With ωB97X-D3(BJ), we obtain for the product-side complex on the gas-phase ligand-exchange pathway from WH₃Cl₂ + SiH₄ to WH₄Cl + SiH₃Cl (doublet state) a W-Cl bond length (bond that breaks during the reaction) of 3.94 Å, a Mayer bond order of the reaction's scissile W–Cl bond of 0.04, a Si-H bond length (bond that breaks during the reaction) of 2.92 Å, a Mayer bond order of the reaction's scissile Si–H bond of 0.00, a W–H distance (bond formed in the reaction) of 1.68 Å and a MBO of the W–H bond that forms in the reaction of 0.94.
Calculations on the transition state of the gas-phase protolysis WO2Cl2 + CH3CH(CH3)OH → WO2(CH3CH(CH3)O)Cl + HCl (on the S = 0 spin surface) with ωB97X-D3(BJ) yield a r_W–Cl (breaking bond) of 2.76 Å, an order of the breaking tungsten-chlorine bond from Mayer analysis of 0.38, a r_H–O (breaking bond) of 1.32 Å, an order of the breaking hydrogen-oxygen bond from Mayer analysis of 0.28, a length of the forming W–O bond of 1.97 Å and a Mayer bond order of the forming W-O bond of 0.77.
With ωB97X-D3(BJ), we obtain for the product-side complex on the gas-phase ligand-exchange pathway from WO(CH₃)Cl₃ + Al(CH₃)₃ to WO(CH₃)₂Cl₂ + Al(CH₃)₂Cl (2S+1 = 1) a W-Cl bond length (bond that breaks during the reaction) of 2.66 Å, a Mayer bond order of the reaction's scissile W–Cl bond of 0.46, an Al-C bond length (bond that breaks during the reaction) of 3.65 Å, a Mayer bond order of the reaction's scissile Al–C bond of 0.00, a W–C distance (bond formed in the reaction) of 2.13 Å and a MBO of the W–C bond that forms in the reaction of 1.10.
With ωB97X-D3(BJ), we obtain for the WO₂Cl₂ + HBr → WO₂BrCl + HCl protolysis transition state in the gas phase (on the S = 0 spin surface) a r_W–Cl (breaking bond) of 2.50 Å, an order of the breaking tungsten-chlorine bond from Mayer analysis of 0.61, a r_H–Br (breaking bond) of 1.62 Å, an order of the breaking hydrogen-bromine bond from Mayer analysis of 0.56, a length of the forming W–Br bond of 2.66 Å and a Mayer bond order of the forming W-Br bond of 0.56.